DFT results

| crystal | space group | system | method | remark | result |
|---|---|---|---|---|---|
| W₄SeS₇ | Cm | -2.4% biaxial strain parallel to (100) | PBE | doubtful | electron band mass 0.43 m_0 |
| TiO2-II | Pbcn | -1.5% biaxial strain in the (001) plane | PBEsol | - | strain-induced change in total energy 5.644 meV per atom; average in-plane normal stress (+ tensile, − compressive) -5.699 GPa |